Computed values

* FeSn<sub>2</sub> in Fddd, AFM stacking of FM (010) layers: DFT-r2SCAN computed band gap 0.00 eV